Simulation summary

formula & symmetry & case & method & remark & result \\
\hline
Si(SO4)2 & P-3 & - & optB86b-vdW & - & volume per atom 11.5 Å³ per atom \\
Ge2Ni11O16 & P-1, triclinic & - & r²SCAN+U & the magnetic order is undecided & total magnetic moment per atom 0.41 μB per atom \\
LiO5Pd4 & P42/m, tetragonal & - & DFT-r2SCAN & - & calculated density 7.16 g cm⁻³; E_coh 4.06 eV atom⁻¹ \\
BaCaMgN4W & P21/c, monoclinic & temperature: 300, mass of: Ca, mass: 138.9 & Boltzmann equation in PET-OMat, on a structure that the potential relaxed and DFT didn't, with Ca's mass set to 138.9 & - & off-diagonal share of the phonon thermal conductivity at room temperature (BTE, machine-learned force field, mass of one atomic species changed) 22.92 %; 4ph share of the total scattering rate of heat-carrying phonons at room temperature (phonon BTE with an ML potential, mass substitution on one element) 12.7 %; Λ50 at room temperature (phonon BTE, MLIP, mass of one element changed) 4.0 nm; a-axis phonon thermal conductivity κph at room temperature (Boltzmann transport, machine-learned force field, one element's mass artificially changed) 1.18 W m⁻¹ K⁻¹; lattice thermal conductivity along the b axis at room temperature from the Boltzmann transport equation using a machine-learning potential with the atomic mass of one element changed 1.67 W m⁻¹ K⁻¹; MLIP-based κph parallel to c at room temperature from the Peierls–Boltzmann equation, with one element assigned a different atomic mass 1.45 W m⁻¹ K⁻¹ \\